DFT results

With r²SCAN, we obtain for fergusonite YNbO4 (space group C2/c) a self-trapped electron level depth of 1.59 eV, a self-trapping energy of the electron polaron of 0.65 eV and a depth of the self-trapped electron level on Nb of 1.59 eV.
Calculations on interstitial Cl in YZr5N4 (space group C2/m) with r²SCAN yield an interstitial chlorine binding energy of 0.87 eV, a volume occupied by a single inserted Cl atom of 10.4 Å3 and a total magnetic moment of the cell with one extra Cl atom relative to the pristine cell of 0.00 μ_B.
With HSE06, we obtain for CaAs₂O₆ (space group P3̄1m) a calculated lowest direct bandgap of 5.97 eV.
Calculations on As2Te3O11 (space group P-1) with r²SCAN+rVV10 yield a heat of formation of -1.20 eV per atom.